Simulation summary

ScAu4Zn2Al in R-3m by DFT-r2SCAN => calculated band gap 0.00 eV
Ba3MnNb2O9 in P-3m1 by DFT-HSE06 => calculated band gap 2.85 eV
Mn12O7F17 in P1 by DFT-HSE06 => calculated band gap 1.19 eV
Fe(C4H4N8)(SCN)2·2H2O in P-1 by DFT-HSE06 => calculated band gap 1.84 eV